Relaxed structures from a DFT study of Ge on Si's site at the perfect screw dislocation in Si (Fd-3m)

They can include metastable forms and reference structures, such as a clean host or a free molecule. Learned potentials proposed many of the starting structures, and made any amorphous part.

The defect in the dipole's cell (GeSi575, charge -2), relaxed in r2SCAN:
576
Lattice="20.3435 -18.8596 1.9249 19.8426 18.8596 -1.9245 0 0 15.3992" pbc="T T T"
Si 28.891 9.814 -0.956
Si 13.285 8.966 -0.691
Si 26.656 9.073 -0.735
Si 13.279 6.611 -0.626
Si 15.506 9.772 -0.555
Si 24.415 13.008 -0.578
Si 17.762 5.876 -0.463
Si 24.437 5.926 -0.535
Si 19.981 6.682 -0.453
Si 19.974 9.038 -0.496
Si 22.197 9.843 -0.539
Si 15.508 12.129 -0.524
Si 22.192 12.202 -0.488
Si 17.726 12.932 -0.448
Si 17.789 3.522 -0.322
Si 17.707 15.288 -0.317
Si 19.918 16.104 -0.295
Si 15.734 0.365 -0.026
Si 39.062 0.386 0.01
Si 19.852 18.456 -0.044
Si 13.569 -0.453 0.052
Si 5.595 0.444 0.083
Si 28.786 0.53 0.288
Si 24.639 -3.508 0.391
Si 13.506 -2.811 0.364
Si 5.482 2.787 0.364
Si 34.522 3.471 0.392
Si 26.859 -2.701 0.532
Si 32.304 2.647 0.515
Si 11.319 -3.699 0.648
Si 7.714 3.509 0.613
Si 11.306 -6.018 0.721
Si 7.708 5.884 0.706
Si 29.146 -6.672 0.835
Si 30.015 6.67 0.848
Si 30.021 9.028 0.922
Si 9.055 -6.686 1.043
Si 9.926 9.017 0.97
Si 9.924 6.653 1.051
Si 31.364 -5.909 1.176
Si 31.374 -3.54 1.243
Si 27.749 3.684 1.241
Si 27.762 6.003 1.168
Si 12.161 9.763 1.19
Si 25.547 9.848 1.237
Si 14.408 5.846 1.345
Si 25.547 12.212 1.298
Si 6.766 -2.663 1.376
Si 12.202 2.681 1.351
Si 16.631 6.646 1.437
Si 23.323 6.706 1.401
Si 16.627 9.002 1.387
Si 23.319 9.063 1.369
Si 18.848 9.805 1.428
Si 14.385 12.911 1.39
Si 4.549 -3.489 1.498
Si 33.595 -2.805 1.522
Si 25.563 2.794 1.526
Si 14.423 3.488 1.493
Si 21.103 5.903 1.479
Si 18.843 12.161 1.471
Si 21.061 12.967 1.46
Si 10.283 -0.549 1.606
Si 18.913 2.735 1.636
Si 21.125 3.546 1.612
Si 21.034 15.321 1.601
Si 33.475 -0.461 1.809
Si 25.501 0.436 1.839
Si 23.336 -0.383 1.915
Si 2.198 0.417 1.908
Si 12.403 0.356 1.886
Si 18.988 0.385 1.904
Si 35.7 0.358 1.909
Si 16.781 -0.431 1.956
Si 6.673 -0.339 2.031
Si 19.154 -16.122 2.185
Si 21.364 -15.306 2.206
Si 21.279 -3.541 2.21
Si 16.833 -2.784 2.19
Si 21.343 -12.951 2.338
Si 19.088 -6.701 2.342
Si 14.621 -3.589 2.295
Si 23.489 -2.725 2.254
Si 35.652 2.702 2.268
Si 4.356 3.576 2.29
Si 16.878 -12.22 2.378
Si 23.562 -12.149 2.413
Si 16.873 -9.862 2.428
Si 23.562 -9.792 2.443
Si 19.095 -9.057 2.385
Si 14.632 -5.944 2.424
Si 21.307 -5.895 2.352
Si 14.654 -13.025 2.468
Si 25.787 -6.635 2.512
Si 10.155 -2.772 2.516
Si 12.412 -9.089 2.625
Si 25.782 -8.989 2.579
Si 12.416 -6.74 2.633
Si 28.005 -3.508 2.571
Si 31.154 3.482 2.559
Si 28.022 -5.87 2.698
Si 8.812 2.867 2.659
Si 31.151 5.846 2.699
Si 28.799 0.565 2.811
Si 8.707 0.56 2.934
Si 28.893 9.828 2.9
Si 7.936 -5.867 3.033
Si 11.058 5.851 3.044
Si 32.511 -6.746 3.105
Si 28.903 2.871 3.082
Si 26.663 9.071 3.142
Si 7.946 -3.498 3.155
Ge 30.251 -2.766 3.217
Si 11.061 3.484 3.187
Si 13.282 6.636 3.23
Si 26.662 6.714 3.155
Si 13.278 8.999 3.165
Si 24.438 5.93 3.324
Si 15.506 9.78 3.296
Si 22.194 9.836 3.309
Si 15.502 12.136 3.327
Si 24.412 12.997 3.261
Si 34.717 -3.594 3.443
Si 17.756 5.868 3.384
Si 19.976 6.676 3.393
Si 19.972 9.032 3.351
Si 22.19 12.194 3.358
Si 17.721 12.94 3.403
Si 36.93 -2.786 3.548
Si 3.4 -2.718 3.479
Si 15.562 2.699 3.474
Si 17.778 3.512 3.523
Si 24.453 3.576 3.451
Si 17.699 15.296 3.537
Si 22.243 2.766 3.559
Si 19.911 16.107 3.559
Si 26.766 -0.341 3.711
Si 3.242 -0.378 3.824
Si 36.876 -0.432 3.784
Si 15.606 0.357 3.831
Si 22.291 0.416 3.829
Si 39.082 0.385 3.835
Si 19.832 18.457 3.83
Si 13.381 -0.459 3.932
Si 20.101 -0.403 3.858
Si 5.407 0.439 3.902
Si 32.507 0.363 3.859
Si 22.49 -16.093 4.106
Si 18.027 -15.345 4.143
Si 17.953 -3.57 4.129
Si 20.164 -2.755 4.106
Si 24.632 -3.489 4.242
Si 13.492 -2.803 4.213
Si 30.382 -0.511 4.154
Si 5.467 2.797 4.215
Si 18.003 -12.989 4.282
Si 24.684 -12.93 4.34
Si 20.223 -12.18 4.272
Si 20.219 -9.823 4.313
Si 15.755 -6.726 4.337
Si 22.438 -6.659 4.301
Si 17.973 -5.924 4.261
Si 34.52 3.492 4.254
Si 13.537 -12.24 4.439
Si 15.756 -9.083 4.369
Si 22.442 -9.018 4.354
Si 24.661 -5.852 4.395
Si 26.85 -2.668 4.359
Si 32.3 2.685 4.396
Si 26.908 -12.151 4.51
Si 13.537 -9.887 4.505
Si 26.911 -9.796 4.52
Si 11.259 -3.525 4.463
Si 7.654 3.683 4.499
Si 11.266 -5.9 4.558
Si 7.668 6.003 4.571
Si 29.148 -6.684 4.69
Si 30.019 6.651 4.69
Si 29.14 -9.043 4.766
Si 9.93 9.027 4.822
Si 30.019 9.014 4.766
Si 9.05 -6.669 4.901
Si 9.921 6.668 4.897
Si 31.402 -6.026 5.019
Si 27.803 5.884 5.033
Si 31.432 -3.711 5.117
Si 27.809 3.51 5.129
Si 12.16 9.775 5.069
Si 25.532 9.87 5.085
Si 6.775 -2.696 5.196
Si 12.211 2.65 5.228
Si 14.407 5.834 5.192
Si 16.628 8.999 5.235
Si 23.314 9.065 5.22
Si 25.533 12.223 5.151
Si 14.387 12.911 5.249
Si 4.555 -3.505 5.335
Si 14.431 3.471 5.346
Si 21.096 5.905 5.328
Si 16.63 6.641 5.287
Si 23.314 6.708 5.252
Si 18.851 9.804 5.276
Si 18.847 12.162 5.317
Si 21.067 12.97 5.307
Si 33.612 -2.816 5.381
Si 25.578 2.785 5.377
Si 21.045 15.327 5.446
Si 8.69 0.533 5.456
Si 18.904 2.736 5.481
Si 21.116 3.551 5.459
Si 33.666 -0.456 5.692
Si 6.571 -0.373 5.736
Si 18.967 0.384 5.73
Si 25.688 0.441 5.658
Si 16.777 -0.435 5.759
Si 23.462 -0.375 5.758
Si 2.196 0.415 5.807
Si 35.831 0.362 5.768
Si 12.302 0.324 5.879
Si 19.161 -16.125 6.03
Si 16.826 -2.785 6.03
Si 21.373 -15.314 6.052
Si 14.616 -3.594 6.139
Si 21.288 -3.531 6.065
Si 23.504 -2.717 6.115
Si 35.673 2.702 6.111
Si 4.353 3.576 6.146
Si 21.349 -12.958 6.186
Si 16.881 -12.21 6.231
Si 19.098 -9.05 6.238
Si 19.093 -6.694 6.196
Si 21.313 -5.887 6.204
Si 14.66 -13.012 6.329
Si 23.569 -12.154 6.262
Si 16.876 -9.853 6.281
Si 23.564 -9.798 6.292
Si 14.631 -5.948 6.265
Si 12.406 -9.088 6.448
Si 25.792 -9.016 6.423
Si 12.407 -6.731 6.436
Si 25.787 -6.654 6.357
Si 28.009 -3.502 6.399
Si 8.819 2.755 6.366
Si 31.125 3.482 6.437
Si 28.011 -5.868 6.543
Si 10.163 -2.88 6.508
Si 31.134 5.85 6.558
Si 30.364 -0.574 6.663
Si 28.891 9.814 6.744
Si 10.267 -0.574 6.784
Si 7.919 -5.863 6.892
Si 30.257 -2.883 6.934
Si 11.042 5.845 6.886
Si 32.506 -6.73 7.005
Si 7.916 -3.498 7.033
Si 11.028 3.478 7.008
Si 26.652 6.723 6.958
Si 13.286 8.964 7.01
Si 26.657 9.072 6.965
Si 28.915 2.755 7.075
Si 13.279 6.609 7.075
Si 15.506 9.771 7.145
Si 24.416 13.008 7.121
Si 17.762 5.876 7.236
Si 24.437 5.925 7.165
Si 19.981 6.682 7.246
Si 19.974 9.038 7.203
Si 22.196 9.843 7.161
Si 15.508 12.128 7.177
Si 22.192 12.201 7.211
Si 34.721 -3.595 7.304
Si 3.419 -2.72 7.321
Si 15.578 2.706 7.332
Si 24.448 3.57 7.295
Si 17.727 12.932 7.252
Si 36.929 -2.784 7.411
Si 22.236 2.765 7.399
Si 17.789 3.522 7.378
Si 17.71 15.287 7.384
Si 19.92 16.104 7.405
Si 32.4 0.322 7.564
Si 22.287 0.413 7.633
Si 3.371 -0.377 7.681
Si 20.081 -0.404 7.684
Si 26.667 -0.374 7.704
Si 36.874 -0.434 7.683
Si 15.734 0.364 7.673
Si 39.063 0.386 7.71
Si 19.852 18.456 7.656
Si 13.569 -0.453 7.751
Si 5.595 0.443 7.782
Si 22.485 -16.091 7.967
Si 18.039 -15.338 7.989
Si 17.943 -3.565 7.977
Si 20.155 -2.754 7.953
Si 28.785 0.532 7.988
Si 18.01 -12.984 8.13
Si 20.228 -12.178 8.118
Si 17.966 -5.921 8.11
Si 24.646 -3.507 8.094
Si 13.505 -2.811 8.064
Si 5.482 2.787 8.063
Si 34.523 3.472 8.092
Si 24.686 -12.929 8.199
Si 20.222 -9.823 8.16
Si 15.75 -9.081 8.22
Si 22.443 -9.02 8.202
Si 15.746 -6.724 8.188
Si 22.438 -6.664 8.151
Si 24.661 -5.865 8.242
Si 26.868 -2.699 8.235
Si 32.306 2.647 8.216
Si 13.523 -12.229 8.292
Si 11.319 -3.699 8.347
Si 7.714 3.509 8.313
Si 26.903 -12.131 8.407
Si 13.522 -9.865 8.353
Si 26.909 -9.78 8.397
Si 11.306 -6.019 8.421
Si 7.708 5.884 8.405
Si 29.146 -6.669 8.536
Si 30.015 6.669 8.548
Si 29.145 -9.034 8.618
Si 30.021 9.028 8.622
Si 9.055 -6.687 8.743
Si 9.925 9.017 8.669
Si 9.924 6.652 8.75
Si 31.361 -5.9 8.881
Si 27.75 3.681 8.943
Si 27.763 6.001 8.869
Si 12.161 9.762 8.889
Si 25.547 9.848 8.937
Si 31.356 -3.524 8.977
Si 14.409 5.844 9.045
Si 25.547 12.212 8.998
Si 6.767 -2.663 9.076
Si 12.201 2.68 9.05
Si 16.631 6.645 9.136
Si 23.323 6.706 9.101
Si 16.628 9.001 9.086
Si 23.319 9.063 9.069
Si 18.849 9.805 9.128
Si 14.384 12.911 9.089
Si 4.549 -3.489 9.197
Si 33.59 -2.804 9.227
Si 25.564 2.793 9.225
Si 14.423 3.487 9.193
Si 21.103 5.902 9.178
Si 18.843 12.16 9.171
Si 21.061 12.967 9.159
Si 10.283 -0.549 9.306
Si 18.913 2.735 9.335
Si 21.125 3.546 9.312
Si 21.036 15.32 9.301
Si 33.478 -0.461 9.511
Si 25.501 0.434 9.538
Si 23.336 -0.383 9.615
Si 2.199 0.417 9.608
Si 12.403 0.356 9.585
Si 18.988 0.385 9.604
Si 35.701 0.359 9.61
Si 16.781 -0.432 9.655
Si 6.673 -0.339 9.73
Si 19.155 -16.122 9.885
Si 21.365 -15.305 9.906
Si 21.279 -3.541 9.91
Si 16.832 -2.784 9.889
Si 21.344 -12.95 10.038
Si 19.088 -6.701 10.042
Si 14.62 -3.589 9.994
Si 23.491 -2.725 9.954
Si 35.652 2.703 9.969
Si 4.356 3.576 9.989
Si 16.878 -12.219 10.078
Si 23.563 -12.147 10.112
Si 16.873 -9.861 10.128
Si 23.564 -9.79 10.143
Si 19.095 -9.057 10.085
Si 14.632 -5.944 10.124
Si 21.307 -5.895 10.051
Si 14.655 -13.025 10.168
Si 25.791 -6.629 10.213
Si 10.155 -2.772 10.216
Si 12.412 -9.089 10.325
Si 25.785 -8.985 10.278
Si 12.416 -6.74 10.333
Si 28.041 -3.495 10.279
Si 31.154 3.481 10.258
Si 28.028 -5.863 10.401
Si 8.812 2.867 10.358
Si 31.15 5.846 10.399
Si 28.802 0.558 10.507
Si 8.707 0.56 10.634
Si 28.893 9.828 10.6
Si 7.935 -5.867 10.733
Si 11.058 5.85 10.743
Si 32.511 -6.747 10.804
Si 28.906 2.864 10.783
Si 26.663 9.071 10.842
Si 7.946 -3.498 10.854
Si 30.251 -2.771 10.922
Si 11.06 3.484 10.886
Si 13.283 6.635 10.929
Si 26.662 6.713 10.854
Si 13.279 8.996 10.862
Si 24.438 5.93 11.024
Si 15.506 9.78 10.995
Si 22.194 9.836 11.008
Si 15.502 12.136 11.026
Si 24.412 12.998 10.961
Si 34.719 -3.594 11.143
Si 17.756 5.868 11.084
Si 19.976 6.676 11.093
Si 19.972 9.032 11.051
Si 22.19 12.194 11.058
Si 17.721 12.939 11.102
Si 36.931 -2.787 11.247
Si 3.401 -2.718 11.179
Si 15.562 2.698 11.174
Si 17.778 3.512 11.223
Si 24.453 3.576 11.15
Si 17.701 15.295 11.235
Si 22.243 2.766 11.258
Si 19.912 16.107 11.259
Si 26.767 -0.342 11.411
Si 3.242 -0.378 11.523
Si 36.876 -0.433 11.483
Si 15.606 0.356 11.531
Si 22.291 0.416 11.529
Si 39.083 0.385 11.535
Si 19.832 18.457 11.53
Si 13.381 -0.459 11.632
Si 20.101 -0.403 11.558
Si 5.407 0.439 11.602
Si 32.499 0.355 11.556
Si 22.49 -16.093 11.806
Si 18.027 -15.345 11.843
Si 17.952 -3.57 11.828
Si 20.162 -2.755 11.805
Si 30.38 -0.55 11.835
Si 24.638 -3.49 11.94
Si 13.491 -2.803 11.913
Si 5.467 2.797 11.915
Si 18.003 -12.989 11.982
Si 24.684 -12.93 12.04
Si 20.223 -12.18 11.972
Si 20.219 -9.823 12.012
Si 15.755 -6.727 12.037
Si 22.439 -6.659 12.001
Si 17.973 -5.925 11.96
Si 34.516 3.487 11.954
Si 13.536 -12.241 12.138
Si 15.755 -9.083 12.069
Si 22.442 -9.018 12.053
Si 24.662 -5.852 12.094
Si 26.857 -2.668 12.059
Si 32.295 2.679 12.095
Si 26.908 -12.151 12.209
Si 13.536 -9.888 12.204
Si 26.911 -9.796 12.22
Si 11.259 -3.525 12.163
Si 7.654 3.683 12.198
Si 11.266 -5.9 12.257
Si 7.668 6.002 12.271
Si 29.149 -6.686 12.389
Si 30.019 6.651 12.389
Si 29.141 -9.045 12.465
Si 9.93 9.025 12.521
Si 30.018 9.014 12.465
Si 9.05 -6.669 12.601
Si 9.921 6.667 12.596
Si 31.402 -6.022 12.715
Si 27.803 5.883 12.733
Si 31.419 -3.702 12.783
Si 27.81 3.507 12.828
Si 12.161 9.773 12.765
Si 25.532 9.87 12.784
Si 6.776 -2.696 12.896
Si 12.211 2.65 12.928
Si 14.407 5.834 12.892
Si 16.628 8.999 12.934
Si 23.314 9.065 12.92
Si 25.533 12.224 12.851
Si 14.387 12.911 12.948
Si 4.555 -3.505 13.035
Si 14.431 3.471 13.046
Si 21.096 5.906 13.027
Si 16.63 6.641 12.986
Si 23.314 6.708 12.952
Si 18.851 9.804 12.976
Si 18.847 12.162 13.016
Si 21.067 12.97 13.007
Si 33.605 -2.815 13.074
Si 25.578 2.785 13.076
Si 21.045 15.327 13.146
Si 8.69 0.533 13.156
Si 18.905 2.736 13.181
Si 21.116 3.551 13.159
Si 33.664 -0.457 13.389
Si 6.571 -0.372 13.435
Si 18.968 0.384 13.43
Si 25.689 0.441 13.358
Si 16.777 -0.435 13.459
Si 23.463 -0.375 13.457
Si 2.196 0.415 13.507
Si 35.829 0.36 13.466
Si 12.302 0.325 13.579
Si 19.161 -16.125 13.73
Si 16.826 -2.785 13.73
Si 21.373 -15.314 13.752
Si 14.616 -3.594 13.839
Si 21.288 -3.531 13.762
Si 23.503 -2.718 13.81
Si 35.671 2.701 13.81
Si 4.353 3.575 13.845
Si 21.349 -12.958 13.886
Si 16.879 -12.212 13.931
Si 19.097 -9.051 13.937
Si 19.092 -6.695 13.895
Si 21.313 -5.887 13.903
Si 14.658 -13.015 14.028
Si 23.568 -12.154 13.962
Si 16.875 -9.855 13.98
Si 23.564 -9.799 13.992
Si 14.631 -5.948 13.965
Si 12.406 -9.089 14.147
Si 25.791 -9.017 14.122
Si 12.407 -6.731 14.135
Si 25.786 -6.655 14.056
Si 28.009 -3.504 14.1
Si 8.819 2.755 14.065
Si 31.123 3.481 14.136
Si 28.011 -5.87 14.242
Si 10.164 -2.88 14.208
Si 31.134 5.85 14.257
Si 30.363 -0.577 14.357
Si 10.268 -0.574 14.484
Si 7.919 -5.863 14.591
Si 30.26 -2.885 14.62
Si 11.041 5.846 14.586
Si 32.508 -6.733 14.698
Si 7.916 -3.498 14.733
Si 11.028 3.478 14.708
Si 26.652 6.724 14.656
Si 28.914 2.753 14.775
Si 34.721 -3.595 14.997
Si 3.419 -2.72 15.021
Si 15.578 2.706 15.032
Si 24.448 3.571 14.994
Si 36.929 -2.785 15.106
Si 22.236 2.765 15.099
Si 32.398 0.322 15.261
Si 22.288 0.413 15.332
Si 3.371 -0.377 15.381
Si 20.081 -0.404 15.384
Si 26.666 -0.374 15.404
Si 36.873 -0.435 15.381
Si 22.485 -16.091 15.666
Si 18.038 -15.339 15.688
Si 17.944 -3.565 15.676
Si 20.155 -2.754 15.651
Si 18.009 -12.985 15.829
Si 20.227 -12.179 15.818
Si 17.966 -5.921 15.81
Si 24.686 -12.929 15.899
Si 20.221 -9.824 15.86
Si 15.75 -9.082 15.92
Si 22.442 -9.021 15.901
Si 15.746 -6.725 15.888
Si 22.437 -6.665 15.85
Si 24.659 -5.866 15.941
Si 13.522 -12.23 15.991
Si 26.903 -12.131 16.107
Si 13.522 -9.865 16.052
Si 26.909 -9.781 16.097
Si 29.145 -9.036 16.317
